Calculated properties

crystal; symmetry; system; theory; remark; result
diamond cubic Si; -; pair made of oxygen in an interstitial position and selenium on a lattice site (O_i–Se_Si), charge +2, Cs symmetry, local vibrational mode: the 2nd highest of 2, mostly of atoms other than the defect's O; r2SCAN; -; Δω_harm (¹⁶O → ¹⁸O at the defect O) -3.0 cm⁻¹
4H-SiC; P6_3mc, hexagonal; pair made of a carbon antisite on the silicon site and a substitutional boron impurity at the silicon site (C_Si–B_Si), 4H polytype, charge +1, C1 symmetry, local vibrational mode: the 4th highest of 5 found about its light atoms, mostly of atoms other than the defect's C and B, in a phonon gap; r2SCAN; "its lab check passed, but had no case like this; the structure may be metastable in r2SCAN; the structure changed as it relaxed; further local modes may be missing"; ¹¹B→¹⁰B isotope shift of the harmonic frequency for the defect's B atom 2.3 cm⁻¹
α-quartz SiO2; P3221; C on Si's site next to Ga on Si's site, charge -1, C1 symmetry, local vibrational mode: the 2nd highest of 5, in a phonon gap; r2SCAN; its lab check passed, but had no case like this; harmonic isotope shift ν(¹³C) − ν(¹²C) for substitution of the defect C atom -12.4 cm⁻¹
Ga1 In1 O4 Zn1; P2/m, monoclinic; pair made of hydrogen in an interstitial position and fluorine in an interstitial position (H_i–F_i), Ga and Zn ordered in rows, charge 0, C1 symmetry, local vibrational mode: the 4th highest of 6, mostly of atoms other than the defect's H and F; r2SCAN; its lab check passed, but had no case like this; harmonic isotopic shift on replacing ¹⁶O with ¹⁸O at a site 2.31 Å from the defect's F -38.9 cm⁻¹